Calculated properties

At the r2SCAN+rVV10 on rev-vdW-DF2 geometries level, an ordered monolayer of the carboxylic acid C8H8O2 (R-COOH → RCOO* + ½ H2, R = benzyl) on clean (110) facet of NiAl (remark: this kind of calculation missed its lab check) shows a packing density with the lowest energy per molecule (out of 3.46 and 4.33) of 3.46 molecules/nm².
According to optB88-vdW on rev-vdW-DF2 geometries, an ordered monolayer of the thiol C11H24S (R-SH → RS* + H*, R = undecyl, H* on a surface anion) on bare AlN(10-10) (remark: this kind of calculation missed its lab check) has a packing density with the lowest energy per molecule (out of 2.59, 3.24 and 4.32) of 3.24 molecules/nm².
According to BEEF-vdW on rev-vdW-DF2 geometries, an ordered monolayer of the aminosilane C22H49NSi (O-H* + R-SiMe2(NMe2) → O-SiMe2R* + HNMe2, R = octadecyl) on hydroxyl-terminated α-Al2O3(1-102) (4.1 terminal + 4.1 bridging OH per nm²) (remark: this kind of calculation missed its lab check) has a packing density with the lowest energy per molecule (out of 2.05 and 2.74) of 2.05 molecules/nm².
At the rev-vdW-DF2 level, an ordered monolayer of the carboxylic acid C12H24O3 (R-COOH → RCOO* + ½ H2, R = 11-hydroxyundecyl) on clean platinum (111) surface (remark: this kind of calculation missed its lab check) shows a packing density with the lowest energy per molecule (out of 3.75, 4.28 and 5) of 4.28 molecules/nm².